crystal, space group, method, remark, m_e* [m₀]
Zn4Se2STe, I-42m, vdW-DF3-opt1, -, 0.10
Ba2ZrTiN4, P4mm, DFT-LDA, -, 0.24
Rb2TaSCl5, I4mm, r2SCAN meta-GGA, doubtful, 1.78
Rb3InH6, Fm-3m, r2SCAN meta-GGA, -, 0.35
MgPb2Br5Cl, Cm, PBEsol+D3(BJ), -, 0.53
Li2InGaTe4, I-42m, OFR2, doubtful, 0.15
KNaS2O5, P21/m, DFT (PBEsol), -, 1.72
AlVO4, Cmcm, DFT (PBEsol), doubtful, 2.26
Cd2HgZnTe4, Pm, HSE06 hybrid DFT, -, 0.08
Ga2AlP2As, Imm2, AM05, doubtful, 0.37
Ca6HfSe7S, I4mm, r2SCAN meta-GGA, -, 0.57
CsGaSe2, C2/c, DFT-LDA, doubtful, 0.54